Calculated properties

When Cd$_3$CaO$_4$ (Cmmm) (+0.5% biaxial strain in the (001) plane) is calculated with r²SCAN, the E(ε) − E(0) is 0.389 meV atom⁻¹ and the mean in-plane stress σ$_∥$ (positive = tensile) is 1.113 GPa.